Calculated properties

Y3Co2Si3 [Cmcm] by GGA-PBE => magnetic moment 0.00 μ_B/atom
orthorhombic indium monoiodide (InI) [Cmcm] by r²SCAN => temperature of fusion (T_fus) 465.6 K; vs measured: melting point = 637 K (orthorhombic)